Computed values

Rh(acac)(cod) adsorbed on Rh(111) precovered with 5.1 O per nm², 1.57 nm² cell, acac: acetylacetonate, cod: 1,5-cyclooctadiene / rev-vdW-DF2 / shortest Rh(adsorbate)–Rh(surface) bond length: 2.90 angstrom / shortest C–Rh bond length between adsorbate and surface: 2.18 angstrom / shortest O–Rh bond length between adsorbate and surface: 2.08 angstrom / maximum C–C bond distance in the adsorbate: 1.54 angstrom / longest Rh-O bond length in the adsorbate: 2.22 angstrom / C–O bond distance in the adsorbate: 1.36 angstrom